According to r2SCAN+rVV10, the etch step (*O)3Si(NH2) + HCl(g) → (*O)3SiCl + NH3(g) (HCl replacing NH2) on α-cristobalite SiO$_2$(101) surface with 4.9 single silanols/nm² (1.63 nm² cell) (remark: not checked against measurements; a proton is already shared or passed in the adsorbed state) has an E$_{ads}$ of the reactant (negative if bound) of -0.86 eV.
At the HSE06-D3(BJ)//r2SCAN+rVV10 level, the etch step (*Si)2SiF2 + Br2(g) → (*Si)SiBrF2 + *SiBr (Br2 breaking the Si-Si back bond; once the site has reacted with 1 F2) on (111)-oriented silicon in which every top surface atom carries one F atom (1.15 nm² cell) (remark: not checked against measurements; an adsorbed atom starts beneath the surface) shows an E$_{ads}$ of the reactant (negative if bound) of -0.24 eV.
According to HSE06-D3(BJ)//r2SCAN+rVV10, the reaction Si4H10(g) → Si2H5* + Si2H5* (dissociative adsorption; the two halves go to facing atoms of two dimer rows) at whichever two nearby dimer atoms give the lowest path (bare Ge and bare Ge) on clean Ge(001)-(2×1) surface (2.56 nm² cell) (remark: not checked against measurements) has a reactant adsorption energy (negative if bound) of -1.26 eV, an overall reaction energy, from the separated reactants to the product of -2.05 eV and a reaction energy relative to the separated reactants, product at the best site found of -2.32 eV.